Simulation summary

amorphous HfO2 with 6.7 OH per nm², reaction [C6H6N]* + Hf(OiPr)4 → OiPr* + [C6H6N]Hf(OiPr)3 (Hf(OiPr)4 = tetraisopropoxohafnium) at a full inhibitor layer of aniline (bound by aniline + OH* → C6H6N* + H2O; 4.2 per nm²), 1.19 nm² cell
functional: optB88-vdW//r²SCAN+rVV10
remark: not checked against measurements; crowded by its periodic images; from a constrained structure, not a true saddle; one patch of a glass that a learned potential made
activation barrier (from the adsorbed state): 1.72 eV